orthorhombic CrVO4 in Cmcm (-1% uniaxial strain along [001]) was studied in PBE, where its d$_{max}$ from O to its first coordination shell equals 2.006 angstrom and its mean transverse strain ε$_{trans}$ equals 0.198 %.
Within LDA, tetragonal GeS2 in I-42d is found to have an effective mass of electrons of 0.65 m₀.
LiAgH2O2 in Pma2 was studied in HSE06@PBE, where its theoretical smallest direct gap equals 3.394 eV.
Within PBE, HfZr$_{3}$C$_{4}$ in Pm$\bar{3}$m, No. 221 (+1.2% biaxial strain parallel to (110)) is found to have an average DOS within approximately ±0.2 eV of the Fermi level of 0.143 states/eV per atom.
Within PBE0@PBE, a two-dimensional crystal of CaHBr is found to have a theoretical smallest direct gap of 6.249 eV.
Within PBE, VW$_{2}$Si$_{6}$ in Fmmm, No. 69 is found to have an average DOS within approximately ±0.2 eV of the Fermi level of 0.321 states/eV per atom.
Within r2SCAN+rVV10, Co$_{3}$Ni$_{2}$Si$_{10}$ in C2/m, No. 12 (-3% [100] uniaxial strain) is found to have an average DOS within approximately ±0.4 eV of the Fermi level of 0.202 states/eV per atom.
AuInO$_{2}$ in P6$_{3}$/mmc, No. 194 was studied in PBEsol, where its cell length a equals 3.313 angstrom, its c equals 12.34 angstrom, its mass per unit volume equals 9.732 g/cm3, its mean nearest-neighbor separation equals 2.072 angstrom, its minimum first-shell distance around O equals 2.035 angstrom and its d$_{max}$ from O to its first coordination shell equals 2.182 angstrom.
Within PBE, Ga$_{4}$N$_{3}$As in R3m, No. 160 is found to have an average DOS within approximately ±0.2 eV of the Fermi level of 0.124 states/eV per atom.
SnSiC$_{2}$ in P3m1, No. 156 was studied in PET-MAD-S 1.6 (machine-learned potential), where its atomic volume equals 13.2 Å³/atom.
Mn2NF in R-3m was studied in r²SCAN (remark: not the ground state), where its average DOS within approximately ±0.2 eV of the Fermi level equals 0.350 states/eV per atom, its average Fermi velocity equals 3.089 10⁵ m/s, its spin polarization ratio near the Fermi energy equals -7.44 % and its largest local magnetic moment (spin contribution) equals 4.004 μB.
Within optB88-vdW, FeCo4 in C2/m (+3% uniaxial strain along [100], other dimensions held) is found to have an average DOS within approximately ±0.2 eV of the Fermi level of 1.034 states/eV per atom, a spin polarization ratio near the Fermi energy of -68.13 % and a largest local magnetic moment (spin contribution) of 2.574 μB.
Within WC, In$_{2}$SbP in P$\bar{4}$m2, No. 115 (remark: without LO-TO splitting) is found to have a highest Γ-point phonon frequency of 279 cm⁻¹.
TiNb$_{5}$W$_{2}$C$_{4}$ in Pm, No. 6 was studied in PET-MAD-S 1.6 (machine-learned potential) (remark: without LO-TO splitting), where its highest Γ-point phonon frequency equals 648 cm⁻¹.
Within HSE06@PBE, BaTaSbO$_{6}$ in F$\bar{4}$3m, No. 216 is found to have a theoretical smallest direct gap of 4.562 eV.
Gd$_{2}$O$_{3}$ in P$\bar{3}$m1, No. 164 (in the unit cell of Y$_{2}$O$_{3}$) was studied in PBEsol, where its mean nearest-neighbor separation equals 2.263 angstrom and its average of the 7 shortest interatomic distances from the Gd site equals 2.356 angstrom.
Within PBEsol, La$_{5}$Pb$_{3}$Br in P6$_{3}$/mcm, No. 193 (in the unit cell of La$_{5}$Pb$_{3}$Cl) is found to have a frequency of the lowest Γ-point optical mode (negative values denote imaginary frequencies) of 35.68 cm⁻¹.
Within PBEsol, Pb$_{2}$SnSSe$_{2}$ in Immm, No. 71 is found to have a d$_{max}$ from Se to its first coordination shell of 3.065 angstrom.
Within PBEsol, Cd$_{2}$AsCl in P3m1, No. 156 (under an applied pressure of 4.5 GPa) is found to have a relative change in volume ΔV/V$_{0}$ of -15.22 %.
Within HSE06@PBE, Li$_{5}$NbO$_{5}$ in C2/m, No. 12 is found to have a theoretical smallest direct gap of 5.215 eV.
Within rev-vdW-DF2, TaMo₂ReS₈ in Pmm2 (under biaxial strain of -0.5% in the (010) plane) is found to have a theoretical band gap of 0.00 eV.
rock-salt ZrN in Fm-3m (+3% uniaxial strain along [111]) was studied in PBEsol, where its frequency of the lowest Γ-point optical mode (negative values denote imaginary frequencies) equals 483.7 cm⁻¹.
SnWO$_{5}$ in I4mm, No. 107 was studied in PBE (remark: doubtful), where its m$_{h}$* (harmonic average over directions) equals 1.560 m₀.
Within MACE-MPA-0 (machine-learned potential), Hg$_{3}$Zn$_{5}$S$_{8}$ in P3m1, No. 156 is found to have a bulk modulus B$_{0}$ of 60 GPa.